Calculated properties

Crystal & Symmetry & Case & Functional & Remark & Result & observed \\
\hline
CrSe & I-4m2 & - & DFT-PBEsol & - & near-Fermi-level density of states (DOS, window half-width ≈ 0.4 eV) 0.423 states/eV per atom; maximum atom-resolved spin moment 3.410 μ_B; MAE (positive for easy axis) 0.194 meV per atom; magnetocrystalline anisotropy constant K (K > 0 for an easy axis) 1.557 MJ/m³; orbital moment m_orb of the most strongly magnetic element -0.006 μ_B & CrSe (phase not stated): ordered moment = 2.9 μB (for Cr, in the basal plane, only the component perpendicular to c; non-collinear umbrella structure, total moment is larger, neutron diffraction) \\
NbVS2Se2 & P-3m1 & spins alternating (0001) planes & optB86b-vdW & - & near-Fermi-level density of states (DOS, window half-width ≈ 0.4 eV) 0.623 states/eV per atom; maximum atom-resolved spin moment 0.738 μ_B & - \\
rhombohedral Ga₇N₃As₄ & #160 & - & TASK & - & near-Fermi-level density of states (DOS, window half-width ≈ 0.4 eV) 0.045 states/eV per atom & - \\
orthorhombic Nb₁₁W & #71 & +1.5% strain applied along the [010] axis & SOGGA & - & near-Fermi-level density of states (DOS, window half-width ≈ 0.4 eV) 1.330 states/eV per atom & - \\
Co3CuSe4S4 & C2/m & +4.5% shear strain between [010] and [100] & DFT-PBEsol & - & near-Fermi-level density of states (DOS, window half-width ≈ 0.4 eV) 0.542 states/eV per atom; E_strained − E_unstrained 2.730 meV per atom; shearing stress (τ) 1.187 GPa & - \\
monoclinic Ti₆NbAl₅ & #10 & [100], [010] shear strain component = +4.5% & DFT-r2SCAN & - & near-Fermi-level density of states (DOS, window half-width ≈ 0.4 eV) 0.776 states/eV per atom; E_strained − E_unstrained 9.705 meV per atom; shearing stress (τ) 4.214 GPa & - \\
trigonal CuPtF₆ & #163 & - & DFT-r2SCAN & - & near-Fermi-level density of states (DOS, window half-width ≈ 0.4 eV) 0.340 states/eV per atom; spin polarization near the Fermi level -99.86 %; maximum atom-resolved spin moment 0.802 μ_B & - \\
monoclinic Y₅HfN₆ & #12 & at a pressure of 10 GPa & HSE12s & - & near-Fermi-level density of states (DOS, window half-width ≈ 0.4 eV) 0.104 states/eV per atom & - \\
hexagonal Nb₂Mn₃Rh & #194 & - & HISS & doubtful: it relaxed to a cell whose proportions differ from the given one's by over 8% & near-Fermi-level density of states (DOS, window half-width ≈ 0.4 eV) 0.477 states/eV per atom & - \\
orthorhombic Zr₃Co₄Ge₂Si₂ & #71 & - & HISS & - & near-Fermi-level density of states (DOS, window half-width ≈ 0.4 eV) 0.311 states/eV per atom & - \\
KV2Br6 & P-31m & no spin & DFT-PBEsol & - & near-Fermi-level density of states (DOS, window half-width ≈ 0.4 eV) 1.112 states/eV per atom; energy relative to the ferromagnetically initialized configuration 860.8 meV per V atom & - \\
tetragonal Ti₈CoPd₃ & #123 & +2% (110) biaxial strain & DFT-PBEsol & - & near-Fermi-level density of states (DOS, window half-width ≈ 0.4 eV) 0.847 states/eV per atom; spin polarization near the Fermi level -0.54 %; E_strained − E_unstrained 7.471 meV per atom; average in-plane stress (tensile positive) 4.184 GPa & - \\